Simulation summary

Formula	System	Method	Remark	BDE(0 K) [eV]
the gas-phase dissociation hfac → CF3CCHC(O)CF3 + O	parent molecule: the neutral radical of the hexafluoroacetylacetonato ligand	ωB97M-V//ωB97X-D3(BJ)	not checked against measurements	5.43
reaction SnCl₄(OH₂)(g) → SnCl₄(g) + H₂O(g)	-	r2SCAN-D4//ωB97X-D3(BJ)	not checked against measurements	0.30
gas-phase dissociation BH2(OEt) → BH(OEt) + H	-	PBE0-D3(BJ)//ωB97X-D3(BJ)	not checked against measurements	4.25
ZnCl + Cl channel of gas-phase ZnCl₂ dissociation	-	B2GP-PLYP-D3(BJ)//ωB97X-D3(BJ)	not checked against measurements	4.31
the gas-phase dissociation FeCpH(CO) → FeH(CO) + Cp	-	r2SCAN-D4//ωB97X-D3(BJ)	not checked against measurements	3.30
the gas-phase dissociation Ni(MeCp)(OH) → Ni(OH) + MeCp	-	ωB97M-V//ωB97X-D3(BJ)	not checked against measurements	3.37
Sn(NH₂)₂ + Cl channel of gas-phase SnCl(NH₂)₂ dissociation	-	ωB97M-V//ωB97X-D3(BJ)	not checked against measurements	2.06
reaction Si₃Cl₈(g) → Si(SiCl₃)Cl₂(g) + SiCl₃(g)	parent molecule: octachlorotrisilane	ωB97M-V//ωB97X-D3(BJ)	not checked against measurements	3.25
MoF₃ + H channel of gas-phase MoHF₃ dissociation	-	r2SCAN-D4//ωB97X-D3(BJ)	not checked against measurements	2.53
homolytic cleavage of the Mg–F bond in gaseous MgF	-	B2GP-PLYP-D3(BJ)//ωB97X-D3(BJ)	not checked against measurements	4.50
the gas-phase dissociation BH(NH2)2 → B(NH2)2 + H	-	B2GP-PLYP-D3(BJ)//ωB97X-D3(BJ)	not checked against measurements	4.49
NbO₂ + F channel of gas-phase NbO₂F dissociation	-	ωB97M-V//ωB97X-D3(BJ)	not checked against measurements	6.16
the gas-phase dissociation ZrMeF → ZrMe + F	-	ωB97M-V//ωB97X-D3(BJ)	not checked against measurements; a ground state's spin is unsure	6.65
reaction In(OH)(g) → In(g) + OH(g)	-	r2SCAN-D4//ωB97X-D3(BJ)	not checked against measurements	3.96
CClBrI + F channel of gas-phase CFClBrI dissociation	-	CCSD(T)//ωB97X-D3(BJ)	not checked against measurements	4.36
the gas-phase dissociation Cu(nacnac)(CO) → Cu(nacnac) + CO	nacnac: N,N'-dimethyl-2,4-pentanediiminato	PBE0-D3(BJ)//ωB97X-D3(BJ)	not checked against measurements	1.45
the gas-phase dissociation Si(NH2)4 → Si(NH2)3 + NH2	-	CCSD(T)//ωB97X-D3(BJ)	not checked against measurements	4.89
Mn(CO)₄ + Br channel of gas-phase MnBr(CO)₄ dissociation	-	ωB97M-V//ωB97X-D3(BJ)	not checked against measurements; a ground state's spin is unsure	3.45
WCl₂ + Br channel of gas-phase WCl₂Br dissociation	-	ωB97M-V//ωB97X-D3(BJ)	not checked against measurements; a ground state's spin is unsure	3.74
gas-phase dissociation Si(nPr)(OMe)2 → Si(nPr)(OMe) + OCH3	-	B2GP-PLYP-D3(BJ)//ωB97X-D3(BJ)	not checked against measurements	3.41
gas-phase dissociation TaCl4(OiPr) → TaCl3(OiPr) + Cl	-	PBE0-D3(BJ)//ωB97X-D3(BJ)	not checked against measurements	3.92
BO + H channel of gas-phase B(O)H dissociation	-	CCSD(T)//ωB97X-D3(BJ)	not checked against measurements	4.74
gas-phase dissociation AlCl3(SMe2) → AlCl3 + Me2S	-	r2SCAN-D4//ωB97X-D3(BJ)	not checked against measurements	1.30
reaction SiF₂(NH₂)(g) → SiF₂(g) + NH₂(g)	-	CCSD(T)//ωB97X-D3(BJ)	not checked against measurements	2.52